DFT results

formula, space group, case, theory, remark, result
YZr₁₁, P6/mmm, "V_Zr⁰ defect (next to 2 Y and 10 Zr), 36 atoms per supercell", DFT (LDA), -, DOS within ~0.4 eV of E_F 1.366 states/eV per atom
BaCu₂In, R3̄m, "Ga_In defect, 1 out of 8", hybrid DFT (HSE06), -, DOS within ~0.4 eV of E_F 0.437 states/eV per atom
Ca2Pd4AlGe3, P-4m2, "Pb substituting for Al, 1 in 4", AM05, -, DOS within ~0.4 eV of E_F 0.505 states/eV per atom
Ba₂AgAuSb₂, P6̄m2, "Si_Sb defect (next to 3 Ag), 1 out of 8", DFT (r2SCAN), -, DOS within ~0.4 eV of E_F 0.222 states/eV per atom
YRu₆As₄, P6̄m2, "Ge_As defect (9-fold site), 1 out of 12", DFT (r2SCAN), -, DOS within ~0.4 eV of E_F 0.547 states/eV per atom
Zr₃Sn, Pm3̄m, "As_Sn defect, 1 out of 8", hybrid DFT (HSE06), -, DOS within ~0.4 eV of E_F 0.845 states/eV per atom
alpha-TiPt, -, -, mBEEF, -, DOS within ~0.4 eV of E_F 0.867 states/eV per atom
Sr₂Pd₃AlSi₄, P4̄m2, "Si_Pd⁰ defect (5-fold site), 30 atoms per supercell", DFT (r2SCAN), -, DOS within ~0.4 eV of E_F 0.323 states/eV per atom
Sc₂Rh₄Cu₂B, I4/mmm, "Sc_Cu⁰ defect, 36 atoms per supercell", HISS, -, DOS within ~0.4 eV of E_F 0.170 states/eV per atom
CuNi2In, Cmcm, -, WC, -, DOS within ~0.4 eV of E_F 0.576 states/eV per atom
SnGe₈C, Cm, -, DFT-PBEsol, -, DOS within ~0.4 eV of E_F 0.142 states/eV per atom
Nb₃Co₄Ge₄, Immm, -, DFT (r2SCAN), -, DOS within ~0.4 eV of E_F 0.624 states/eV per atom
YB₆ (yttrium hexaboride), Pm3̄m, "P_B defect, 1 out of 48", DFT-PBEsol, -, DOS within ~0.4 eV of E_F 0.138 states/eV per atom
Cu10Sn3, P63/m, "Mn substituting for Cu (site 1 of 4), 1 in 20", r2SCAN+rVV10, -, DOS within ~0.4 eV of E_F 0.235 states/eV per atom; degree of spin polarisation around E_F -10.02 %; total spin magnetic moment of the cell 4.088 μB; largest atomic spin magnetic moment 4.053 μB
CaLaSe2, P4/mmm, -, hybrid DFT (HSE06), -, DOS within ~0.4 eV of E_F 0.274 states/eV per atom; Voigt–Reuss–Hill shear modulus 36.10 GPa; VRH Young's modulus 90.93 GPa; elastic stiffness c11 108.4 GPa; elastic stiffness c12 64.27 GPa; elastic stiffness c13 18.89 GPa
Sn₅Ge₁₁, Cm, -, hybrid DFT (HSE06), -, DOS within ~0.4 eV of E_F 0.043 states/eV per atom
LaCuZnGa₂, I4̄m2, -, DFT (r2SCAN), -, DOS within ~0.4 eV of E_F 0.402 states/eV per atom
Sr₂Pd₄CuSi₃, P4̄m2, "Cu_Si⁰ defect (5-fold site), 30 atoms per supercell", DFT (r2SCAN), -, DOS within ~0.4 eV of E_F 0.464 states/eV per atom
Ca₂Rh₃Zn, R3̄m, "Li_Zn defect, 1 out of 4", DFT (LDA), -, DOS within ~0.4 eV of E_F 0.923 states/eV per atom
elpasolite Cs₂NaYbCl₆, -, "Sr_Na defect, 1 out of 4", DFT (r2SCAN), -, DOS within ~0.4 eV of E_F 0.395 states/eV per atom
LaMn₂BSi₂, P4/mmm, "V_La⁰ defect, 24 atoms per supercell", v2-sregTM, -, DOS within ~0.4 eV of E_F 0.455 states/eV per atom; degree of spin polarisation around E_F -15.50 %; total spin magnetic moment of the cell 7.662 μB; largest atomic spin magnetic moment 1.121 μB
YRu4Sn6, I-42m, -, DFT-PBEsol, -, DOS within ~0.4 eV of E_F 0.579 states/eV per atom
Pt₃Cu₄Al, R3m, -, rMS-RPBEl, -, DOS within ~0.4 eV of E_F 0.556 states/eV per atom
In4GaAlSb6, Pmm2, "Mg substituting for In (site 2 of 4), 1 in 8", HSE03, doubtful, DOS within ~0.4 eV of E_F 0.366 states/eV per atom
Sr₅Pt₂Sn, Fmmm, "Ag_Pt defect, 1 out of 8", DFT-PBEsol, -, DOS within ~0.4 eV of E_F 0.591 states/eV per atom
BaYAu₂, P4/mmm, -, hybrid DFT (HSE06), -, DOS within ~0.4 eV of E_F 0.669 states/eV per atom
YAlSi, P31m, "neutral Si vacancy (next to 3 Al and 6 Y), 27-atom cell", DFT (r2SCAN), -, DOS within ~0.4 eV of E_F 0.480 states/eV per atom
SrMg₈Ir₄, I4/mmm, "Mgᵢ⁰ defect, 52 atoms per supercell", DFT (r2SCAN), -, DOS within ~0.4 eV of E_F 0.567 states/eV per atom
BaMg₂AgZn, I4mm, -, HISS, -, DOS within ~0.4 eV of E_F 0.564 states/eV per atom
AgSn₄Sb₅, I4/mmm, "Ge_Sn defect (site 2 of 2), 1 out of 20", DFT (r2SCAN), "doubtful: the cells may differ in a second way, such as a distortion that only some of them made, so their differences needn't come from the stated change", DOS within ~0.4 eV of E_F 0.457 states/eV per atom
Rb₄PtAs₂, R3̄m, "Sn_As defect, 1 out of 8", hybrid DFT (HSE06), -, DOS within ~0.4 eV of E_F 0.581 states/eV per atom
TaWMo₄RuIr, Pmm2, -, TPSS, -, DOS within ~0.4 eV of E_F 1.022 states/eV per atom